DFT results

Formula; Symmetry; System; Theory; Calculated VBM–CBM gap [eV]
TlAuS2; P42/m; -; HSE06+D3; 2.5
Li6CdGe3Te2Se4S4; Pc; -; HSE; 2.9
Cr3Nb9S16; No. 174; -; HSE; 0.0
RaCu4Se3; No. 63; -; HSE; 0.8
NiNbO4; P-1; -; HSE; 2.0
CaYGaGeO6; No. 7; -; DD-r2SCANH with spin-orbit coupling; 6.4
BiMg16Zr7O32; P2/m; -; HSE; 1.5
Hf2Zr7InC8Sb; No. 160; -; r²SCAN; 0.0
Mg3Se2S; No. 9; -; DD-r2SCANH with spin-orbit coupling; 4.8
Ga2SbP; I-42d; -; HSE06 with spin-orbit coupling; 1.5
La2NiCu2; C2/m; -; r²SCAN; 0.0
HgMo2Te4; P-3m1; -; G0W0 with spin-orbit coupling; 1.0
CdZn2Sn3N6; Pna21; -; HSE; 1.1
scandium digermanate; No. 92; -; HSE; 5.9
Nb4Co3NiSn4H; Cm; no spin; r²SCAN; 0.2
La6Sc4Al5SiO23N; No. 5; -; HSE; 3.6